When Y₂AuZn₅ (P2₁/m) is calculated with DFT (PBEsol), the density of electronic states g(E) within roughly 0.4 eV on either side of the Fermi level is 0.538 states/eV per atom. We ran HSE06 hybrid DFT on Ag₄GeSb₃Te₈ (R-3m) and found that its density of electronic states g(E) within roughly 0.4 eV on either side of the Fermi level is 0.224 states/eV per atom. When the Ga_Al defect in Pt₂PdAl (Fmmm) (1 of 8 replaced) is calculated with DFT (PBEsol), the density of electronic states g(E) within roughly 0.4 eV on either side of the Fermi level is 0.559 states/eV per atom. We ran r2SCAN-L on the Au_Ir defect (next to 9 Ir and 3 Ni) in Ir₃Co₅Ni₂ (P3m1) (Au doping level: 11.1%) and found that its density of electronic states g(E) within roughly 0.4 eV on either side of the Fermi level is 1.092 states/eV per atom, its spin polarization around the Fermi energy is -35.27 %, its net spin magnetic moment per cell is 32.6 Bohr magnetons and its maximum local spin moment is 1.890 Bohr magnetons. When the v_Ca× defect in CaIr₂Zn₄ (I4/mmm) (supercell of 28 atoms) is calculated with DFT (PBEsol), the density of electronic states g(E) within roughly 0.4 eV on either side of the Fermi level is 0.549 states/eV per atom. When the Ni_Si defect (next to 3 Co, 3 Mo, 1 Ru and 3 Si) in Mo₃RuCo₂Si₃ (P3m1) (1 of 12 replaced) is calculated with r2SCAN meta-GGA, the density of electronic states g(E) within roughly 0.4 eV on either side of the Fermi level is 0.650 states/eV per atom. We ran HSE06+D3(BJ) on a neutral Te vacancy (site 1 of 4) in YSb4Te7 (P-3m1) (36-atom cell) and found that its density of electronic states g(E) within roughly 0.4 eV on either side of the Fermi level is 0.232 states/eV per atom. We ran OFR2 on Zr2Rh3Si (R-3m) and found that its density of electronic states g(E) within roughly 0.4 eV on either side of the Fermi level is 0.702 states/eV per atom. When the v_Al× defect (next to 2 Al and 10 Pt) in Pt₁₁Al₅ (P2/m) (supercell of 32 atoms) is calculated with mBEEF, the density of electronic states g(E) within roughly 0.4 eV on either side of the Fermi level is 0.439 states/eV per atom. When a neutral Y vacancy in YIn3N4 (Pm-3m) (32-atom cell) is calculated with DFT-LDA (remark: doubtful: the average over energy may be far from the value at the Fermi level itself, and can even change the other way), the density of electronic states g(E) within roughly 0.4 eV on either side of the Fermi level is 0.569 states/eV per atom. We ran optPBE-vdW on Ge₅SnSiC (Cm) and found that its density of electronic states g(E) within roughly 0.4 eV on either side of the Fermi level is 0.155 states/eV per atom. We ran r2SCAN+SOC on the Ag_In defect in ScPtIn₂ (Cmcm) (1 of 16 replaced) and found that its density of electronic states g(E) within roughly 0.4 eV on either side of the Fermi level is 0.373 states/eV per atom. We ran DFT-LDA on the N_O defect (site 11 of 12) in Fe₉Al₁₅O₃₂ (C2/m) (1 of 32 replaced) (remark: not the ground state) and found that its density of electronic states g(E) within roughly 0.4 eV on either side of the Fermi level is 0.479 states/eV per atom, its spin polarization around the Fermi energy is -95.79 %, its net spin magnetic moment per cell is 37.98 Bohr magnetons and its maximum local spin moment is 3.756 Bohr magnetons. We ran DFT-LDA on the Ni_Si defect (site 2 of 3) in SrSi₆ (Cmcm) (1 of 36 replaced) and found that its density of electronic states g(E) within roughly 0.4 eV on either side of the Fermi level is 0.311 states/eV per atom. We ran HSE06 hybrid DFT on the In_Sn defect in Ti₅Ga₂Sn (Fmmm) (1 of 4 replaced) and found that its density of electronic states g(E) within roughly 0.4 eV on either side of the Fermi level is 0.671 states/eV per atom. We ran r2SCAN meta-GGA on SrAu₁₀Zn₂ (P-1) and found that its density of electronic states g(E) within roughly 0.4 eV on either side of the Fermi level is 0.271 states/eV per atom. When the Cu_Pt defect in Ru₂PtGa₄ (I4/mmm) (1 of 4 replaced) is calculated with r2SCAN meta-GGA, the density of electronic states g(E) within roughly 0.4 eV on either side of the Fermi level is 0.355 states/eV per atom. When the Sn_Au× defect in Zr₆AuSn (Pm-3) (supercell of 32 atoms) is calculated with vdW-DF-C09, the density of electronic states g(E) within roughly 0.4 eV on either side of the Fermi level is 0.966 states/eV per atom. We ran HSE06 hybrid DFT on Ga substituting for Au (12-fold site) in CaAu6Ge2 (P4/mmm) (1 in 24) and found that its density of electronic states g(E) within roughly 0.4 eV on either side of the Fermi level is 0.263 states/eV per atom. We ran N12 on Cs substituting for Ba in BaCa2Mg (C2/m) (1 in 8) and found that its density of electronic states g(E) within roughly 0.4 eV on either side of the Fermi level is 1.165 states/eV per atom. We ran OFR2 on HfZrPtAu (P4mm) and found that its density of electronic states g(E) within roughly 0.4 eV on either side of the Fermi level is 0.699 states/eV per atom and its mixing energy relative to HfZrAu₂ and HfZrPt₂ in the P4mm structure is 9.842 meV per atom. We ran optPBE-vdW on MnRhCoSi (F-43m) and found that its density of electronic states g(E) within roughly 0.4 eV on either side of the Fermi level is 0.392 states/eV per atom, its spin polarization around the Fermi energy is 42.05 % and its maximum local spin moment is 3.305 Bohr magnetons. When Cd substituting for Pd in Co3PdNi3 (R3) (1 in 4) is calculated with BEEF-vdW, the density of electronic states g(E) within roughly 0.4 eV on either side of the Fermi level is 1.129 states/eV per atom, the spin polarization around the Fermi energy is -69.30 %, the net spin magnetic moment per cell is 28.13 Bohr magnetons and the maximum local spin moment is 1.759 Bohr magnetons. When YLuLa6O2 (Pmma) is calculated with HSE12s, the density of electronic states g(E) within roughly 0.4 eV on either side of the Fermi level is 0.768 states/eV per atom. When a neutral O interstitial in Pb3CdSn2Te6 (Pm) (24-atom cell) is calculated with r2SCAN meta-GGA, the density of electronic states g(E) within roughly 0.4 eV on either side of the Fermi level is 0.337 states/eV per atom. When Mg₃Pd (P6₃cm) is calculated with DFT-LDA, the density of electronic states g(E) within roughly 0.4 eV on either side of the Fermi level is 0.421 states/eV per atom. When the Ga_In defect in Ni₃Au₂In₂ (R-3m) (Ga doping level: 25%) is calculated with DFT-LDA, the density of electronic states g(E) within roughly 0.4 eV on either side of the Fermi level is 0.584 states/eV per atom. We ran BLYP on Au₃Cu (Pm-3m) and found that its density of electronic states g(E) within roughly 0.4 eV on either side of the Fermi level is 0.265 states/eV per atom. When the Ta_Ca defect in Sr₂CaAu₂ (P4/mbm) (1 of 6 replaced) is calculated with r2SCAN+SOC, the density of electronic states g(E) within roughly 0.4 eV on either side of the Fermi level is 0.650 states/eV per atom. When Pb substituting for In (site 3 of 3) in Ba2Ag3In4Ga (C222) (1 in 12) is calculated with HISS, the density of electronic states g(E) within roughly 0.4 eV on either side of the Fermi level is 0.449 states/eV per atom. When a neutral Sb interstitial in Zr5Sb3 (P63/mcm) (48-atom cell) is calculated with DFT-LDA, the density of electronic states g(E) within roughly 0.4 eV on either side of the Fermi level is 0.761 states/eV per atom. We ran r2SCAN meta-GGA on the Mo_Ta defect in Ti₅Ta (P-62m) (1 of 6 replaced) and found that its density of electronic states g(E) within roughly 0.4 eV on either side of the Fermi level is 1.322 states/eV per atom.